First-principles data

At the r²SCAN+rVV10 shifted to the HSE06 gap level, RbTlIrCl6 (space group P312) shows a refractive index at 589 nm (across c) of 1.29 and a refractive index at 589 nm (along c) of 1.93.
According to r²SCAN, Rb6Au3O (space group R-3) has a resistivity times mean free path along worst axis of 98.6 ×10⁻¹⁶ Ω m².
According to r²SCAN, Ag₂Cr₂O₇ (space group P-1) has an electron mass (at 42° from b) of 3.9 m_e, an electron mass (at 11° from c) of 4.7 m_e and an electron mass (at 42° from the normal to the bc plane) of 8.9 m_e.
At the r²SCAN level, RbV₂SbO₈ (space group C2/m) shows a field gradient Vzz (Rb) of -4.41 ×10²¹ V/m², a field gradient's asymmetry (Rb) of 0.07, a quadrupole coupling size (Rb) of 14.2 MHz, a highest NQR line (Rb) of 7.12 MHz, a field gradient Vzz (V) of -2.50 ×10²¹ V/m² and a field gradient's asymmetry (V) of 0.62.
According to r²SCAN+rVV10, KNb2Cl11 (space group P-1) has a bulk modulus of 13 GPa.
According to r²SCAN, BaRuF₆ (space group R-3m) has a net moment of 0.0 μB per atom.
According to r²SCAN, Ca2BN2F (space group Pnma) has an electron density of states mass of 1.5 m_e, an effective density of conduction states at 300 K of 4.8e+19 per cm³, a distance to the next conduction band of 0.00 eV, a hole mass of 1.3 m_e, a hole density of states mass of 1.3 m_e and an effective density of valence states at 300 K of 3.9e+19 per cm³.
According to HSE, Na₃Mn(BO₃)(PO₄) (space group P2₁/m) has a sizes of the largest moments within atomic spheres (Mn) of 3.42 μB.